GaAl2As2Sb (space group Cm)
functional: MACE-MPA-0+D3(BJ) (machine-learned potential)
formation energy: -0.3 eV/atom

TaNb2N3 (space group Amm2)
functional: DFT (PBE)
formation energy: -1.1 eV/atom

lithium thioindate (space group Pmmm)
functional: PBE+D3(BJ)
theoretical band gap: 0.2 eV
expt.: LiInS2 (orthorhombic, Pna21): band gap = 3.57 eV

CaCu5-type ThIr5
functional: r2SCAN meta-GGA
remark: without LO-TO splitting
highest zone-center phonon: 209 cm-1